At the DFT (PBEsol) level, Ti$_2$MnFeRu$_4$ (space group I4/mmm) shows an atomic volume of 13.4 Å3/atom.
At the PET-OMAD-S (machine-learned potential) level, Nb$_3$Ru (space group Fm$\bar{3}$m) shows a Hill shear modulus of 75.63 GPa, a Young's modulus (Voigt–Reuss–Hill average) of 201.6 GPa, an elastic tensor component C$_{11}$ of 344.1 GPa, an elastic tensor component C$_{12}$ of 129.0 GPa, an elastic tensor component C$_{44}$ of 59.57 GPa and a Voigt-Reuss-Hill Poisson ratio ν$_{VRH}$ of 0.333.
At the DFT (PBEsol) level, ScAgGaSn (space group Pmmm) (remark: without LO-TO splitting) shows a maximum zone-center phonon frequency (no LO-TO splitting) of 240 1/cm.
According to r2SCAN meta-GGA, Ba$_2$Ag$_2$S$_2$Se (space group C2/m) (under biaxial strain of +3% in the (001) plane, other dimensions fixed) has a strain energy E$_s$ of 16.01 meV/atom and a mean in-plane stress (negative in compression) of 2.751 GPa.
According to PET-MAD-S 1.6 (machine-learned potential), FrScS2 (space group P63/mmc) (remark: without LO-TO splitting) has a maximum zone-center phonon frequency (no LO-TO splitting) of 361 1/cm.
At the vdW-DF2 level, ordered In$_{0.75}$Ga$_{0.25}$Sb (space group P$\bar{4}$m2) shows a bulk modulus B$_0$ of 29 GPa.
According to HSE06 hybrid DFT, V$_2$CuSi (space group P4/mmm) has a minimum optical phonon frequency ω$_{min}$ at the Γ point (imaginary modes negative) of 182.0 1/cm.
Experiment gives GeO2 (amorphous) a formation enthalpy of -128.4 kcal/mol (298 K). According to HSE06 hybrid DFT, GeO2 (space group Pa-3) has a formation energy of -1.45 eV atom⁻¹.
At the DFT (PBEsol) level, Ag3PdNi (space group P2/m) (at 16 GPa) shows a density of states within about 0.2 eV of the Fermi energy of 0.516 states/eV per atom.
According to DFT (PBEsol), Be$_2$Zn$_3$Se$_4$Te (space group Imm2) has a minimum optical phonon frequency ω$_{min}$ at the Γ point (imaginary modes negative) of 51.53 1/cm, an orientationally averaged electronic relative permittivity ε$_r$,∞ of 7.217 and a direction-averaged n(0) of 2.686.
At the HSE12 level, TaNbAu (space group P4/nmm) shows a density of states within about 0.2 eV of the Fermi energy of 0.484 states/eV per atom.
At the r2SCAN meta-GGA level, Si3C (space group C2/m) (-0.75% biaxial strain in the (001) plane) (remark: without LO-TO splitting) shows a maximum zone-center phonon frequency (no LO-TO splitting) of 692 1/cm.
According to r2SCAN meta-GGA, Ni$_2$CuSn (space group P6$_3$/mmc) has a density of states within about 0.2 eV of the Fermi energy of 0.610 states/eV per atom.
According to HSE06 hybrid DFT, Mg$_4$HgSeTe$_4$ (space group Imm2) has a theoretical density of 4.513 g/cm³, an average nearest-neighbor distance ⟨d$_{NN}$⟩ of 2.719 Å, an a of 4.533 Å, a b-axis lattice constant of 22.64 Å, a lattice parameter c of 6.363 Å and a Mg–neighbour distance averaged over the 4 closest atoms of 2.766 Å.
According to DFT (PBEsol), dhcp Pd (+1.6% axial strain in the [11$\bar{2}$0] direction) (remark: without LO-TO splitting) has a maximum zone-center phonon frequency (no LO-TO splitting) of 230 1/cm.
According to DFT (PBEsol), K$_2$ZnGeCl$_6$ (space group R3) has a minimum optical phonon frequency ω$_{min}$ at the Γ point (imaginary modes negative) of 35.10 1/cm, an orientationally averaged electronic relative permittivity ε$_r$,∞ of 2.759, a direction-averaged n(0) of 1.661 and an optical birefringence (extraordinary minus ordinary) of -0.077.
According to DFT (PBEsol), cubic BaMoO$_3$ (uniaxial strain ∥ [001]: +1%, transverse dimensions constant) has a calculated electronic band gap of 0.00 eV.
According to r2SCAN meta-GGA, BaCa3Ge8 (space group R32) (-4.5% uniaxial strain along [0001]) has an a of 9.646 Å, a lattice parameter c of 10.77 Å, a theoretical density of 4.813 g/cm³, an average nearest-neighbor distance ⟨d$_{NN}$⟩ of 2.692 Å, a min. Ge–1NN distance of 2.474 Å and a d$_{max}$ from Ge to its first coordination shell of 2.496 Å.
According to r2SCAN meta-GGA, La$_2$InGa$_3$Al$_4$ (space group Amm2) has a density of states within about 0.4 eV of the Fermi energy of 0.435 states/eV per atom, an ω$_{max}$(Γ) of the simulation cell of 286.5 1/cm and an alloy formation enthalpy from the I4/mmm parent compounds LaGa$_2$Al$_2$ and LaIn$_2$Al$_2$ of 6.015 meV/atom.
According to r2SCAN meta-GGA, CsScGeBr$_6$ (space group P312) (under an applied pressure of 1 GPa) has an atomic volume of 36.8 Å3/atom.
At the r2SCAN+D3(BJ)-ATM level, CaMg$_2$CdO$_4$ (space group Cmmm) ((001) plane strained biaxially by +3%) shows a calculated electronic band gap of 2.68 eV.
According to rev-vdW-DF2, CuAu$_2$PdIn (space group P3m1) (remark: doubtful: it includes the strain energy of another functional's geometry) has a formation energy of -0.03 eV atom⁻¹.
At the r2SCAN meta-GGA level, Mg$_2$NiPd (space group Fm$\bar{3}$m) shows a theoretical density of 6.027 g/cm³, an average nearest-neighbor distance ⟨d$_{NN}$⟩ of 2.674 Å, an a of 6.176 Å and a mean bond length between the Pd site and its 8 nearest neighbours of 2.674 Å.
According to TM, Cs$_2$NaAlBr$_6$ (space group Fm$\bar{3}$m) (remark: doubtful) has a hole eff. mass (directional harmonic avg.) of 1.198 m₀.